Computed values

| Crystal | Symmetry | Case | Method | Remark | Result |
|---|---|---|---|---|---|
| 2H-WSe2 | P63/mmc | Cl on Se's site next to N on Se's site, 2H polytype, at the measured lattice, charge 0, atom: W with 1 N at 2.00 Å, 4 Se at 2.52 to 2.54 Å and 1 Cl at 2.54 Å, 2.0 Å from the defect | HSE06 ΔSCF on r²SCAN geometries | such values missed their lab check, which had only other elements | core-level W 4f binding-energy shift (relative to the perfect crystal) 0.41 eV |
| 2H-WS2 | - | H interstitial, 2H polytype, at the measured lattice, charge -1, atom: W with 6 S at 2.37 to 2.71 Å, 4.2 Å from the defect | HSE06 ΔSCF on r²SCAN geometries | such values missed their lab check, which had only other elements | core-level W 4f binding-energy shift (relative to the perfect crystal) -1.17 eV |
| bixbyite In2O3 | Ia-3 | In-site W complexed with the O self-interstitial, charge +1, on the In site with 6 O at 2.13 to 2.23 Å, atom: W with 7 O at 1.84 to 2.30 Å, part of the defect | r²SCAN ΔSCF | such values missed their lab check, which had only other elements | core-level W 4f binding-energy shift (relative to W on In's site at charge +3) -0.89 eV; initial-state part of the W 4f shift (relative to W on In's site at charge +3) -0.86 eV; final-state (screening) part of the W 4f shift (relative to W on In's site at charge +3) -0.03 eV |
| amorphous HfO2/monolayer WSe2 stack | - | W atom (bonded to 5 Se at 2.49 to 2.54 Å and 1 W at 3.09 Å; 2.5 Å from the defect's centre; 3.1 Å into the monolayer WSe2 from the interface) at a Se vacancy (charge -1; spin moment 1 μB; 1.6 Å into the monolayer WSe2 from the interface) in a stack | PBEsol ΔSCF on HSE06+D3(BJ) geometries | atoms' shifts narrowly missed their lab check; one small model of the interface; the mean of any spin-split line | core-level W 4f binding-energy shift (relative to the mean line inside the monolayer WSe2 without the defect) -0.58 eV |
| monoclinic-phase HfO2(010) capacitor with W(110) electrodes and 5.6 excess O atoms per nm² | - | W atom (bonded to 1 O at 2.04 Å and 10 W at 2.71 to 3.18 Å; bonded to the added O; 4.4 Å into the electrode from the electrode's outer plane) at interstitial O (3.5 Å into the electrode from the electrode's outer plane) in a stack | r²SCAN ΔSCF | atoms' shifts narrowly missed their lab check; one small model of the interface | core-level W 4f binding-energy shift (relative to the same atom without the defect) 0.19 eV |
| sandwich of non-crystalline Al2O3 between tungsten (110) slabs enriched in oxygen by 6.2 atoms per nm² | - | W atom (bonded to 1 O at 2.06 Å and 10 W at 2.69 to 3.25 Å; bonded to the added O; 4.4 Å into the electrode from the electrode's outer plane) at interstitial O (3.3 Å into the electrode from the electrode's outer plane) in a stack | LAK ΔSCF on r²SCAN geometries | atoms' shifts narrowly missed their lab check; one small model of the interface; the stack has a lower, rebuilt form | core-level W 4f binding-energy shift (relative to the same atom without the defect) 0.24 eV |
| InGaZnO4 | P2/m | N on O's site next to W on In's site, Ga and Zn ordered in rows, charge +2, on the In site with 6 O at 2.17 to 2.23 Å and the O site with 1 Ga at 1.94 Å and 3 In at 2.21 to 2.23 Å, atom: W with 1 N at 1.80 Å and 5 O at 1.95 to 2.35 Å, part of the defect | HSE06 ΔSCF on r²SCAN geometries | such values missed their lab check, which had only other elements | core-level W 4f binding-energy shift (relative to W on Ga's site at charge +3) -1.30 eV |
| orthorhombic Hf0.5Zr0.5O2 between W(001) electrodes with 6.0 more O per nm² | - | W atom (bonded to 1 O at 2.16 Å and 10 W at 2.73 to 3.28 Å; bonded to the added O; 3.1 Å into the electrode from the electrode's outer plane that the polarization points towards) at interstitial O (3.0 Å into the electrode from the electrode's outer plane that the polarization points towards) in a stack | PBEsol ΔSCF on r²SCAN geometries | atoms' shifts narrowly missed their lab check; one small model of the interface; the stack has a lower, rebuilt form | core-level W 4f binding-energy shift (relative to the same atom without the defect) 0.30 eV; initial-state part of the W 4f shift (relative to the same atom without the defect) 0.39 eV; final-state (screening) part of the W 4f shift (relative to the same atom without the defect) -0.09 eV |